First-principles data

When Al5C3N [P63mc] (+1% uniaxial strain along [11-20], other dimensions held) is calculated with DFT (PBEsol), the energy relative to the unstrained cell is 1.154 meV/atom and the uniaxial stress, positive in tension is 3.234 GPa.